Computed values

As<sub>2</sub>Ga<sub>4</sub>InP<sub>3</sub> [I-4m2]
functional: DFT (PBEsol)
calculated maximum gap around the Fermi energy: 0.793 eV
calculated HOMO-LUMO energy gap ΔE<sub>HL</sub>: 0.793 eV

Ba4BiTeO [Cmcm], neutral Te vacancy, 28-atom cell, from the pure elements
functional: r²SCAN+SOC
remark: doubtful: it includes the strain energy of another functional's geometry
ΔE<sub>f</sub>: 4.61 eV

Cd<sub>3</sub>Mg<sub>2</sub>S<sub>3</sub>Se<sub>2</sub> [Cm], S-site P (next to 1 Cd and 3 Mg), on 1 of 9 sublattice sites
functional: BEEF-vdW
remark: doubtful: it includes the strain energy of another functional's geometry
substitution energy: 3.03 eV

FePtNi2 [I4/mmm], neutral Fe vacancy, 32-atom cell, from the pure elements
functional: DFT (r2SCAN)
ΔE<sub>f</sub>: 1.85 eV